{"compound": "CuCd2GaSe4", "space_group": "I-42m", "system": "elements: Cd and Cu", "method": "HSE", "formation energy E_f of the most favorable Cd–Cu swap defect [eV]": 0.16}